Calculated properties

## the aqueous cleavage of the Sc-O bond of Sc(OH)2(H2O)-OSi(OH)3 (a cluster model of a silicate of Sc) by OH⁻, 3 further explicit waters, etchant at 1 mol/L, hydrolysis
r²SCAN-D4/SMD//B3LYP-D4 results
remark: this method missed its lab check; includes the metal's uptake of water; the metal may hold too few waters; forms with a further bridge, which can be much lower, were left out
ΔG_RC relative to isolated reactants (T = 25 °C): -71.4 kJ/mol
activation free energy ΔG‡ for breaking the Sc-O bond at 25 °C (referenced to infinitely separated reactants): -34.4 kJ/mol
Gibbs free energy of the product complex relative to the separated reactants at 25 °C: -61.3 kJ/mol